Simulation summary

We ran DFT (PBEsol) on the lanthanum yttrium gallium oxide LaYGa2O6 (P3m1) and found that its me* is 0.32 m₀.

When wurtzite CdO (+1% (11-20) biaxial strain) is calculated with DFT (PBEsol), the E(ε) − E(0) is 0.680 meV per atom and the direction-averaged in-plane stress σip (positive for tension) is 0.768 GPa.

When ordered Ge0.5Si0.5O2 (Cmmm) (under uniaxial strain of -0.75% in the [100] direction) is calculated with GW (G0W0@PBE), the calculated VBM–CBM gap is 5.6 eV.

We ran PBEsol+D3 on AlB3N3P (Pmm2) (pressurized to 1.5 GPa) (remark: doubtful) and found that its harmonic average of the effective mass of holes over crystal directions is 0.454 m₀.

When MnAu (Pm-3m) is calculated with DFT-LDA (remark: not the ground state), the mean density of states in a window of roughly ±0.2 eV centred on EF is 0.810 states/eV per atom, the Fermi velocity averaged over the Fermi surface is 4.780 10⁵ m/s, the spin polarisation near the Fermi level is -57.55 % and the maximum local spin moment is 3.579 μB. Experimentally, MnAu (phase not stated) has an ordered moment of 4.6 μB (for Mn, neutron diffraction).

We ran DFT (PBE) on Ta2Si6CGe7 (P3m1) and found that its mean density of states in a window of roughly ±0.4 eV centred on EF is 0.591 states/eV per atom.

When wurtzite BP (-1% (0001) biaxial strain) is calculated with RPBE, the harmonic average of the effective mass of holes over crystal directions is 0.363 m₀.

We ran DFT (PBEsol) on WTiAl10 (P312) (-2% uniaxial strain along [0001]) and found that its mean transverse strain ε_trans is 0.521 %.

When the lithium calcium phosphide LiCaP (P-62m) (+2% biaxial strain in (0001), no Poisson relaxation) is calculated with DFT (PBEsol), the ε(0) is 17.

When SnSSe (P63mc) is calculated with PBE+D3, the V/N is 25 Å^3/atom.

When ordered ZnS0.5Se0.5 (P-4m2) is calculated with PET-OMAD-S+D3(BJ) (machine-learned potential), the formation energy from the elements is -0.7 eV atom⁻¹.

We ran DFT (PBE) on the nickel germanide Ni2Ge (Pnma) and found that its V/N is 12 Å^3/atom.

We ran MACE-MPA-0 (machine-learned potential) on the tantalum tungsten molybdenum telluride TaWMo2Te8 (P3m1) (remark: doubtful: it includes the strain energy of another functional's geometry) and found that its formation energy from the elements is -0.3 eV atom⁻¹.

We ran SevenNet-0 (machine-learned potential) on ordered Mg0.25Cd0.25Zn0.5O (P3m1) (P3m1 ordering, 20% unlike pairs) and found that its formation energy from the elements is -1.6 eV atom⁻¹.

We ran DFT (PBE) on the lanthanum molybdenum germanide LaMoGe3 (P63/mmc) (fixed LaCrGe3 cell) and found that its mean NN distance is 2.651 Å and its average nearest-neighbor distance at the 6-coordinate Mo site is 2.570 Å.

We ran DFT (PBE) on ordered Sn0.25Ge0.25Si0.5O2 (C2) (under uniaxial strain of -1% in the [100] direction) and found that its V/N is 16 Å^3/atom.